AlVW (P3m1) | HSE06 | calculated electronic band gap: 0.00 eV
CoSn2 (Fm-3m), +0.5% isotropic strain within the (001) plane | PBEsol | calculated electronic band gap: 0.00 eV
AsLuO4 (P2/c), in the LuVO4 lattice | PBEsol | calculated electronic band gap: 2.70 eV
Sr2PtZn (Amm2) | MS-B86bl | calculated electronic band gap: 0.00 eV
Ge3S5Se (Cm) | TASK | calculated electronic band gap: 0.94 eV
CdCl2Mn (C2/m) | PBEsol | calculated electronic band gap: 0.00 eV
Y2WN4 (Fddd) | HSE06 | calculated electronic band gap: 2.23 eV
Rb2CuAuC4 (Pmmm), at 1 GPa | GW (G0W0 from HSE06) | calculated electronic band gap: 3.57 eV
NbVAu2 (P4/mmm), -0.75% biaxial strain in the (110) plane | r2SCAN | calculated electronic band gap: 0.00 eV
CaGeIn (C2/m) | HSE06 | calculated electronic band gap: 0.00 eV
Au2CuZn3 (P4/mmm) | WC | calculated electronic band gap: 0.00 eV
MgScAuCu (F-43m), on the lattice of MgScIrCu | HSE12s | calculated electronic band gap: 0.00 eV
MgO (P42/mnm), [110] axis strained by -1.5%, remaining dimensions unchanged | DD-r2SCANH | calculated electronic band gap: 7.07 eV; vs observed: unstrained MgO (Fm-3m): band gap 7.8 eV (direct)
Al4YZr5 (P4/mmm) | HSE06 | calculated electronic band gap: 0.00 eV
SrAsH (P21/m) | PBEsol0+SOC | calculated electronic band gap: 1.59 eV
AlCo2Ta (Fm-3m), -0.75% isotropic strain within the (001) plane | PBEsol | calculated electronic band gap: 0.00 eV
Al3Rh5 (Cmmm) | r2SCAN+SOC | calculated electronic band gap: 0.00 eV
ilmenite-type CdO3Sn, -2.4% isotropic strain within the (10-10) plane | r2SCAN | calculated electronic band gap: 1.84 eV; vs observed: unstrained CdO3Sn (ilmenite, R-3): band gap 3.07 eV
CSi6Sn (P-42m), -1.2% isotropic strain within the (001) plane | HSEsol (remark: doubtful: so small a gap may close between the k-points) | calculated electronic band gap: 0.06 eV
Lu2Te3 (P21/m) | DD-RSH-CAM | calculated electronic band gap: 1.68 eV
BrISn (C2/m) | r2SCAN+rVV10 | calculated electronic band gap: 2.14 eV
Al2InP3 (P3m1) | HSE06 | calculated electronic band gap: 1.96 eV
CsMg4Sb3 (P4/mmm), at 2 GPa | HISS+SOC | calculated electronic band gap: 1.28 eV
ZrTi3Pb2O4 (Amm2) | HSE06 | calculated electronic band gap: 0.00 eV
HgMgSe4Zn2 (P-4m2), -3% isotropic strain within the (001) plane | r2SCAN | calculated electronic band gap: 1.17 eV
Sc2Se2Te (Immm), on the lattice of Y2Se2Te | DD-r2SCANH | calculated electronic band gap: 2.25 eV
CN2Nb3Ru (Imm2) | HISS | calculated electronic band gap: 0.00 eV
tetragonal GeO2, (110) biaxial strain, ε∥ = +2%, ε⊥ = 0 | PBE0 | calculated electronic band gap: 3.79 eV; vs observed: unstrained GeO2 (rutile, P42/mnm): band gap 4.68 eV
Al2N3Sc (I-4m2) | RS-DDH | calculated electronic band gap: 3.87 eV
Al7Cu (Fmmm), in the AgAl7 lattice | HSE06 | calculated electronic band gap: 0.00 eV
zinc-blende CdTe | TPSS | calculated electronic band gap: 0.88 eV; vs observed: band gap 1.45 eV (298 K)
CaGe2NiRu (I-4m2) | HSEsol | calculated electronic band gap: 0.00 eV